{"compound": "a-InGaZnO4 (low density, 4.75 g/cc)", "system": "In atom (neighbours O at 2.08, 2.09, 2.10, 2.20 and 2.27 Å; nearest metal Zn at 3.04 Å; 4.8 Å from the defect) at an O vacancy holding one H (charge 0; as H on metal; the missing O was bonded to 2 In and 1 Ga; nearest metals Ga at 1.8 Å, In at 2.3 Å, Zn at 2.9 Å, In at 3.0 Å and Ga at 3.1 Å)", "method": "HSE06 on r2SCAN geometries", "remark": "not checked against measurements; a learned potential made the glass; this method's Ga and In couplings were 30 to 70% too small in two measured radicals; the isotropic part lacks core polarization; this form is never the stable one in HSE06", "Fermi contact term for ¹¹⁵In [MHz]": 181, "smallest-magnitude principal value of the ¹¹⁵In hyperfine tensor [MHz]": 177, "intermediate-magnitude principal value of the ¹¹⁵In hyperfine tensor [MHz]": 177, "principal hyperfine parameter A_ii of ¹¹⁵In (largest in magnitude) [MHz]": 189}